DFT results

| Compound | Symmetry | Functional | Remark | Pugh's ductility index (B/G) | Longitudinal sound velocity [km/s] | Transverse sound velocity [km/s] | Debye-averaged speed of sound [km/s] | T$_D$ [K] | Minimum lattice thermal conductivity [W m⁻¹ K⁻¹] |
|---|---|---|---|---|---|---|---|---|---|
| YMg$_5$Ag$_2$ | Immm, No. 71 | DFT (r2SCAN) | metallic, and in good metals electrons carry most of the heat | 2.16 | 4.57 | 2.45 | 2.73 | 290 | 0.67 |
| Ti$_5$Cu | Cmmm, No. 65 | DFT (r2SCAN) | metallic, and in good metals electrons carry most of the heat | 2.58 | 5.83 | 2.95 | 3.30 | 387 | 1.0 |
| Hf$_2$S$_3$ | R$\bar{3}$, No. 148 | DFT (r2SCAN) | metallic, and in good metals electrons carry most of the heat | 1.61 | 4.66 | 2.72 | 3.01 | 329 | 0.75 |
| HfNbAl$_6$ | P4/mmm, No. 123 | DFT (r2SCAN) | metallic, and in good metals electrons carry most of the heat | 1.17 | 6.97 | 4.40 | 4.85 | 568 | 1.4 |
| Pt$_6$CuSn | Fm$\bar{3}$m, No. 225 | DFT (r2SCAN) | metallic, and in good metals electrons carry most of the heat | 3.46 | 4.20 | 1.92 | 2.16 | 258 | 0.72 |
| Nd4N2Se3 | C2/c | DFT (r2SCAN) | - | 2.03 | 4.27 | 2.33 | 2.60 | 267 | 0.59 |
| hexagonal terbium trihydroxide | - | DFT (r2SCAN) | - | 2.42 | 4.77 | 2.47 | 2.76 | 400 | 1.3 |
| CaRu$_4$Sn$_6$ | I$\bar{4}$2m, No. 121 | DFT (r2SCAN) | metallic, and in good metals electrons carry most of the heat | 2.16 | 4.87 | 2.61 | 2.91 | 313 | 0.73 |
| ordered Hf$_{0.2}$Ti$_{0.8}$Ru | P4/mmm, No. 123 | DFT (r2SCAN) | metallic, and in good metals electrons carry most of the heat | 1.98 | 6.21 | 3.41 | 3.80 | 460 | 1.2 |
| Sc4GeSiC | Cmcm | DFT (r2SCAN) | metallic, and in good metals electrons carry most of the heat | 1.44 | 7.18 | 4.31 | 4.77 | 533 | 1.2 |
| C$_8$H$_{12}$Cd$_2$O$_{11}$ | P$\bar{1}$, No. 2 | r2SCAN+rVV10 | - | 2.12 | 4.51 | 2.43 | 2.71 | 388 | 1.2 |
| ScNi4Au | F-43m | DFT (r2SCAN) | metallic, and in good metals electrons carry most of the heat | 2.09 | 5.35 | 2.89 | 3.23 | 409 | 1.1 |